Simulation summary

At the r2SCAN meta-GGA level, Cs₃TlHf₂O₆ (space group Ama2) shows a calculated E_gap of 3.6 eV. At the DD-r2SCANH with spin-orbit coupling level, WS2 (space group P63/mmc) shows a calculated E_gap of 1.2 eV. Experiment gives it a band gap of 1.35 eV (indirect).